Computed values

MoOBr2 adsorbed on Mo(111) by detailed balance with unit sticking on optB88-vdW//rev-vdW-DF2 (remark: the same calculation in rev-vdW-DF2 missed its lab check on binding energies) → log10(k_des/s⁻¹) at 200 °C -49.9, log10(k_des/s⁻¹) at 300 °C -37.9, log10(k_des/s⁻¹) at 400 °C -29.5